anatase TiO2 (I4_1/amd), phosphorus dopant on an oxygen site (PO), atoms exchanged with reservoirs of the pure elements
functional: HSE06 hybrid DFT
remark: an unsure finite-size correction; not checked against measurements
formation energy with Fermi level in mid gap: -4.97 eV
most stable charge with Fermi level in mid gap: 7 e
formation energy with Fermi level at valence band top (charge +7): -17.86 eV

CH3O adlayer on the Si-terminated Mo5Si3(110) surface, supercell area of 1.01 nm²
functional: rev-vdW-DF2
remark: not checked against measurements; the surface itself rearranges; at best metastable in rev-vdW-DF2
mean formation energy per adsorbate (11.9 per nm², against CH4(g), H2O(g) and H2(g)): 0.80 eV

reaction Ti(N(CH3)2)2(Cp)* → Ti(N(CH3)2)2* + (Cp)* on Si-terminated TiSi(210) (axes b < c < a)
functional: RPBE//rev-vdW-DF2
remark: this method puts whole depositions too far uphill
reaction energy (each species adsorbed separately): 0.03 eV

4H-SiC (P63mc), Zr on C's site, 4H polytype, quasi-cubic (k) C site, charge +1, 1 unpaired electron, Zr relaxed off the site
functional: r2SCAN meta-GGA
on-site force constant of Zr (softest direction): 17.6 eV/Å²
on-site force constant of Zr (intermediate direction): 21.4 eV/Å²
on-site force constant of Zr (stiffest direction): 38.8 eV/Å²

hydroxylated monoclinic ZrO2(-111) with 4.5 bridging OH nm⁻², reaction O-H* + RuCp2 → O-Ru(C5H5)* + CpH (RuCp2 = bis(cyclopentadienyl)ruthenium), surface cell area 1.33 nm²
functional: r2SCAN+rVV10
zero-point correction to the transition-state energy (relative to the separated reactants): -0.03 eV

monoclinic (P21/c) Hf0.5Zr0.5O2 with La on 6.25% of the cation sites, Al on 6.25% of the cation sites and compensating vacancies on 3.12% of the O sites, stress-free, one quasi-random Hf14Zr14La2Al2O62 cell
functional: r2SCAN meta-GGA
mean static permittivity (at fixed strain): 20.9
lowest principal static permittivity (at fixed strain): 18.2
middle principal static permittivity (at fixed strain): 20.4
highest principal static permittivity (at fixed strain): 24.1

clean (110)-oriented RuAl surface, surface Ru atom (bonded to H, 6 Al and 4 Ru; level with the adsorbate-free surface's top heavy atom; one of 2 alike) beside reacted SiH2Cl2 (split into ClSi (on Ru), 2 × H (on Ru) and Cl (on Al and Ru)), coverage 1.00 × 10¹⁴ cm⁻²
functional: RPBE ΔSCF on r2SCAN+rVV10 geometries
remark: its lab check passed, but had no case like this; other products may be lower
core-level Ru 3d5/2 binding-energy shift (relative to the substrate's own line): -0.05 eV

free-standing (110)-cut slab of CaF₂-type CeO2 (Fm-3m) containing 12 cation planes, uncovered surfaces
functional: r2SCAN on r2SCAN+rVV10 geometries
remark: not checked against measurements
surface energy (mean of both faces): 1.22 J/m2
energy relative to the bulk cubic (fluorite, Fm-3m) phase: 263.9 meV per cation
magnitude of the difference between its faces' vacuum levels: 0.00 eV

amorphous In-Ga-Zn oxide (In:Ga:Zn = 2:2:1), O atom (bonded to 1 In and 2 Ga; 2.70 Å from the defect) at interstitial H (charge -1; as H on metal; nearest metals In at 1.7 Å, Ga at 2.5 Å, Ga at 2.6 Å, Zn at 3.2 Å and Ga at 3.3 Å)
functional: r2SCAN meta-GGA
remark: not checked against measurements; a learned potential made the glass; usually not the lowest form at this charge; includes a lasting rearrangement of the glass; without the cell's charged background, about 0.2 eV higher per unit of positive charge; with the core hole its sign may differ
initial-state O 1s binding-energy shift (relative to its element's mean in the defect-free film): -0.04 eV
initial-state O 1s binding-energy shift (relative to the same atom without the defect): -0.06 eV

removal of one iodine atom from an isolated SnHI2 molecule to leave SnHI
functional: r2SCAN-D4//ωB97X-D3(BJ)
remark: not checked against measurements
bond dissociation energy at 0 K: 1.55 eV

niobium arsenide (NbAs) (I4_1md), freestanding 1.18 nm (001) film, Nb-terminated upper face, dissimilar lower face, 8 atomic layers
functional: r2SCAN meta-GGA
remark: magnetic here, unlike the bulk, perhaps spuriously
largest atomic magnetic moment: 1.23 μB
lowest atomic magnetic moment (negative if opposed to the largest): -0.05 μB
net sum of the atomic magnetic moments (per 8-atom cell): 1.24 μB

cassiterite (SnO2), aluminum dopant on a tin site (AlSn), charge +1, spin 1, about C1 symmetry, nucleus: Sn with 6 O at 2.06 to 2.11 Å, 3.64 Å from the atom with the most spin, mean of 2 alike
functional: r2SCAN on HSE06 geometries
net spin on the atom (in its Voronoi cell): -0.001 electrons